First-principles data

According to optB88-vdW//rev-vdW-DF2, the reaction BH2Cl* → BH2* + Cl* on Rh(111) (remark: not checked against measurements) has a reaction energy (each species adsorbed separately) of -0.40 eV.
At the rev-vdW-DF2//r2SCAN+rVV10 level, the reaction MoO2Cl2 → MoO2Cl2* (between the inhibitors) at a full inhibitor layer of bis(dimethylamino)dimethylsilane (bound by SiMe2(NMe2)2 → SiC6H17N2* + ½ H2; 1.9 per nm²) on clean (0001) surface of ruthenium (in-plane cell area 1.57 nm²) (remark: not checked against measurements; the inhibitors move aside, over an unknown barrier) shows a reaction energy (from the separated reactants to the adsorbed products) of -2.30 eV.
According to rev-vdW-DF2//r2SCAN+rVV10, the reaction hexyne → C6H9* + H* (by C-H scission, with the H going to the surface's N; hexyne = 3-hexyne) on pristine (100) surface of TiN (in-plane cell area 1.16 nm²) (remark: not checked against measurements) has a reaction energy (from the separated reactants to the adsorbed products) of -0.13 eV.
At the optB88-vdW//r2SCAN+rVV10 level, the reaction [C2H2N3]* + Hf(NMe2)4 → NMe2* + [C2H2N3]Hf(NMe2)3* (Hf(NMe2)4 = tetrakis(dimethylamido)hafnium) at a full inhibitor layer of 1,2,4-triazole (bound by triazole + OH* → C2H2N3* + H2O; 4.2 per nm²), less one molecule per cell, on amorphous HfO₂ film surface with an areal OH density of 6.7/nm² (in-plane cell area 1.19 nm²) (remark: not checked against measurements; one patch of a glass that a learned potential made) shows a reaction energy (from the separated reactants to the adsorbed products) of -1.25 eV.